Simulation summary

At the HSE06 on r2SCAN geometries level, an O atom (bonded to 1 In, 1 Ga and 1 Zn; 2.74 Å from the defect) at an O vacancy (charge 0; the missing O was bonded to 1 In, 1 Ga and 2 Zn; nearest metals Ga at 1.6 Å, Zn at 1.9 Å, Zn at 2.5 Å, In at 2.5 Å and Ga at 3.5 Å) in amorphous InGaZnO4 (cooled at 3 K/ps) (remark: such values missed their lab check; a learned potential made the glass) shows a nuclear quadrupole coupling constant C_Q of ¹⁷O of 6.18 MHz.